First-principles data

crystal	space group	case	theory	remark	result
Al2InP3	P3m1	at 8 GPa	GGA-PBE	-	hole conductivity effective mass (directional harmonic mean) 0.333 m₀
GeSiO2S2	C2	+1.5% shear strain between [010] and [100]	SevenNet-l3i5 (machine-learned potential)	-	strain energy 0.481 meV/atom; σ_shear 0.524 GPa
ordered In0.5Al0.5P0.5As0.5	P3m1	-	MACE-MPA-0 (machine-learned potential)	-	min. optical phonon freq. at Γ (imag. as negative) 80.96 cm⁻¹
ordered Zr0.5Ti0.5SnSe4	P2/m	-	PBE+D3(BJ)	-	density of electronic states g(E) within roughly 0.4 eV on either side of the Fermi level 0.312 states/eV per atom
zirconium diselenide (ZrSe2)	-	sheet	GGA-PBEsol	-	conduction band minimum below the vacuum level 5.20 eV
NiBrI	R3m	under biaxial strain of +1.5% in the (0001) plane	PBE+D3(BJ)	-	maximum atom-resolved spin moment 1.263 μ_B; strain energy 3.316 meV/atom; average in-plane normal stress (+ tensile, − compressive) 1.413 GPa
GeSi2	C2/m	under biaxial strain of -3% in the (001) plane	Tersoff (force field)	without LO-TO splitting	maximum zone-center phonon frequency (no LO-TO splitting) 561 cm⁻¹
ordered Mg0.5Zn0.5Se	R3m	-	RPBE+U	-	atomic volume 25.8 Å^3/atom
ScInO3	R3c	-	r2SCAN+D3(BJ)-ATM	-	atomic volume 12.2 Å^3/atom
Cs2AgSbBr6 double perovskite	Fm-3m	-3% biaxial strain in the (001) plane	DFT-LDA	-	strain energy 15.49 meV/atom; average in-plane normal stress (+ tensile, − compressive) -2.760 GPa
Fe6PtNi	P-6m2	-	EAM (force field)	-	C44 39.87 GPa; VRH Poisson's ratio 0.390; polycrystalline longitudinal sound velocity 4.224 km s⁻¹; transverse elastic wave velocity in the polycrystal 1.796 km s⁻¹; elastic Debye temperature θD 266.8 K
VHfCl8	P2	-	PET-OMat-S+D3(BJ) (machine-learned potential)	-	G_VRH 5.38 GPa; E_VRH 14.04 GPa; VRH Poisson's ratio 0.304